Computed values

## ordered Sb2Te1.5Se1.5 (Cm), (001) plane strained biaxially by -0.75%
DFT-LDA results
elastic strain energy: 0.717 meV atom⁻¹
average in-plane stress (tensile positive): -0.512 GPa

## Janus SnSSe, (0001) plane strained biaxially by +1.5%
PET-MAD-S 1.6+D3(BJ) (machine-learned potential) results
elastic strain energy: 4.864 meV atom⁻¹
average in-plane stress (tensile positive): 2.085 GPa

## alpha-gallium sesquioxide, +2.4% strain applied along the [11-20] axis
PET-OMAD-S (machine-learned potential) results
elastic strain energy: 4.718 meV atom⁻¹
σ_uniaxial (tensile > 0): 6.509 GPa

## Hf2Ge (I4/mcm), (100) plane strained biaxially by +1.5%
PET-MAD-S 1.6 (machine-learned potential) results
elastic strain energy: 6.276 meV atom⁻¹
average in-plane stress (tensile positive): 3.399 GPa